First-principles data

Hf2Os5Al3 (R-3m), no spin
functional: DFT-r2SCAN
volume: 15 Å³ per atom